Simulation summary

| Compound | Method | Remark | Reaction energy for separately adsorbed reactants and products [eV] |
|---|---|---|---|
| Mo(321) surface reaction C2(ad) → 2 C(ad) | RPBE//rev-vdW-DF2 | not checked against measurements | 0.36 |
| *HCOOH → *HCOO + *H over Ru(0001) | r2SCAN+rVV10//rev-vdW-DF2 | not checked against measurements | -1.23 |